FeBr3 (iron tribromide) (space group R-3) | r²SCAN+U+rVV10 and HSE06 | static k value 9.1
CsRbTeSe (space group P3m1) | r²SCAN+rVV10 | averaged Cs self-IFC 25 N/m | averaged Rb self-IFC 31 N/m | averaged Te self-IFC 68 N/m | averaged Se self-IFC 66 N/m
TiPN3 (space group Amm2), at 300 K | r2SCAN | median heat-carrier MFP 19 nm | median group velocity of heat-carrying phonons 5.5 km/s | κ-weighted median phonon relaxation time 2.9 ps
CaNiPd3O8 (space group R-3m) | r²SCAN+U | magnetic moment 0.00 μB/atom
Ti(IO3)4 (titanium iodate) (space group P-1), free holes | r²SCAN with spin–orbit coupling | S (900 K, doping 1e+18 cm⁻³) 792 μV/K | S (900 K, doping 1e+19 cm⁻³) 594 μV/K | S (900 K, doping 1e+20 cm⁻³) 396 μV/K | S (900 K, doping 1e+21 cm⁻³) 201 μV/K
MnInAlF6 (space group P312) | r²SCAN+U and HSE06 (remark: signs depend on the cell's orientation) | piezoelectric constant d14 15.3 pC/N | piezoelectric constant d22 -17.9 pC/N
SrCaCrNbO6 (space group Pc) | r²SCAN+U and HSE06 | C46 -0.8 GPa
Ba3ScRhO6 (space group R-3c) | r2SCAN | energy above the ground-state hull 0.0 meV per atom | cohesion energy 5.74 eV/atom | calculated density 6.44 g/cm3